Computed values

Crystal & Symmetry & Case & Method & Remark & Result & measured \\
\hline
Sn3S4Se2 & C2/m, #12 & - & PET-MAD-S 1.6+D3(BJ) (machine-learned potential) & - & softest optical mode frequency at q = 0 (negative if unstable) 51.13 1/cm & - \\
Ca3PI3 & Pm-3m & neutral I vacancy, 28-atom cell & WC & - & net μ_spin per cell 1 μ_B; largest on-site spin moment 0.040 μ_B & - \\
PdPtGeSi & Pm & - & PBE & - & mean bond length at the Pt site for 10-fold coordination 2.727 Å; mean bond length at the Pd site for 10-fold coordination 2.731 Å & - \\
La2NiSi3 & P-6m2, #187 & neutral La self-interstitial (La(i)), 24-atom cell, from the pure elements & PBE & doubtful: it includes the strain energy of another functional's geometry & E_form 5.3 eV & - \\
TaW & Cmmm & (100) surface, 11.2 Å film & PBE & - & work function φ 4.0 eV & - \\
NaCl-type CrTe & - & Fe substituting for Cr (Fe(Cr)), 1 in 16 & vdW-DF-C09 & doubtful: it includes the strain energy of another functional's geometry & substitution energy E_sub 0.9 eV & - \\
Janus SnSSe & - & two-dimensional structure, 2 layers & PBE+D3(BJ) & - & cleavage energy 0.4 J/m² & - \\
CsRbAgInCl6 & F-43m, #216 & - & PET-OMat-S (machine-learned potential) & - & V/N 30 Å³ per atom & - \\
(1 1 0) NiCuSe2S2 surface & P2/m, #10 & 11.6 Å film & PBEsol & - & average nearest-neighbor distance ⟨dNN⟩ 2.269 Å; vertical distance between the film's topmost and bottommost nuclei 10.07 Å; shortest interatomic distance 2.114 Å & - \\
hexagonal FeSe & P63/mmc & Bi substituting for Se, 1 in 16 & PBE & - & lattice parameter a 3.850 Å; lattice constant c 5.067 Å; average bond length at the dopant site (6 nearest neighbors) 2.759 Å; relative change in mean atomic volume 2.312 % & - \\
ZrSnS4 & P2/m & sheet, 3 layers & optB88-vdW & - & cleavage energy 0.4 J/m² & - \\
ZrN & P63/mmc & (10-10) surface, 11.0 Å film & PBE & - & work function φ 2.6 eV & ZrN (Fm-3m): work function 3.9 eV \\
HfZrCN & P3m1, #156 & neutral H interstitial (H(i)), 36-atom cell & PBEsol & - & density of states within about 0.4 eV of the Fermi energy 0.292 states/eV per atom & - \\
(11-20) ZrRuN2 surface & R-3m, #166 & 5.0 Å film & PBEsol & doubtful: it includes the strain energy of another functional's geometry & surface energy σ 3.3 J/m² & - \\
Si2CGe & Pm, #6 & neutral C-site vacancy (V(C)) (next to 3 Ge and 1 Si), 32-atom cell & PBEsol & - & mean outward NN displacement Δr around the defect -0.207 Å; maximum displacement of a host atom from its unrelaxed position 1.529 Å & - \\
NbW4 & I4/mmm, #139 & neutral W-site vacancy (V(W)) (next to 8 W), 25-atom cell, W-rich & PET-OMAD-S (machine-learned potential) & - & E_form 3.9 eV & - \\
(11-20) SrAlSnH surface & P3m1, #156 & 4.5 Å film & PBEsol & - & electron affinity χ 3.5 eV & - \\
Ti4CN & Cmmm, #65 & neutral N-site vacancy (V(N)), 24-atom cell, from the pure elements & LDA & - & E_form 5.6 eV & - \\
SiGe7 & Cm, #8 & neutral Ge on the Si site (Ge(Si)), 32-atom cell, Si-rich & PBE & - & E_form -0.1 eV & - \\
MgCd4Se3Te2 & R3m & (11-20) surface, 8.8 Å film & LAK & - & electron affinity χ 3.7 eV & - \\
Rb2Cu2Ti2P3N & Fmm2, #42 & - & PBEsol & - & formation energy per atom -0.6 eV atom⁻¹ & - \\
Sr3Ca3Au2ZnHg & Amm2, #38 & - & PET-OMAD-S (machine-learned potential) & - & GH 14.33 GPa; Young's modulus (Voigt–Reuss–Hill average) 37.35 GPa; highest zone-center phonon frequency of the computed cell 162.2 1/cm; energy relative to the composition-weighted average of Sr3Ca3Au2Hg2 and Sr3Ca3Au2Zn2 in their Amm2 forms 0.673 meV per atom; polycrystalline Poisson's ratio ν (Hill average) 0.303; polycrystalline longitudinal elastic wave velocity vl 2.959 km s⁻¹ & - \\
Mg2AlNbO6 & R3 & - & PBE & - & calculated widest DOS gap near the Fermi level EF 3.755 eV; calculated gap between the highest occupied and lowest unoccupied levels 3.755 eV & - \\
TaNbMo2Se8 & - & two-dimensional structure & r²SCAN & - & formation energy per atom -0.8 eV atom⁻¹ & - \\